formula; symmetry; method; volume-normalised absorption cross-section of a small spherical particle in water over 400–700 nm [μm²/μm³]; volume-normalised absorption cross-section of a small spherical particle in water over 700–1350 nm [μm²/μm³]
In3AgPt12; P4/mmm; r²SCAN; 14; 4.0